formula & case & functional & remark & initial-state In 1s binding-energy shift (relative to its element's mean in the defect-free film) [eV] & initial-state In 1s binding-energy shift (relative to the same atom without the defect) [eV] \\
\hline
amorphous InGaZnO4 of low density (5.53 g/cm³) & In atom (bonded to 6 O; to 5 O without the defect; 2.69 Å from the defect) at interstitial H (charge -1; as a hydroxyl; nearest metals In at 2.5 Å, In at 2.7 Å, Ga at 2.9 Å, In at 3.0 Å and Ga at 3.0 Å) & r²SCAN & not checked against measurements; a learned potential made the glass; it may ionize in a larger cell; metals trap two of the electrons, and in HSE06 such forms are almost never as stable as charge +1; without the cell's charged background, about 0.2 eV higher per unit of positive charge; with the core hole its sign may differ & -0.46 & -0.57 \\